DFT results

SrCaZnBi2 (Cmc21); r2SCAN + spin-orbit coupling (remark: The undoped crystal's own electrons and holes change the coefficient by 10 μV/K or more up to 10¹⁹ per cm³ at 300 K, up to 10²⁰ at 600 K and up to 10²⁰ at 900 K, and the second set's often at heavier doping and lower temperature too. Those values, of which some even have their sign reversed, hang on the overlap, and on giving electrons and holes the same relaxation time. r2SCAN can close a real gap. HSE06 gives these bands no gap); Seebeck coefficient at zero doping and 600 K with 1/τ(E) ∝ DOS(E) -6 uV/K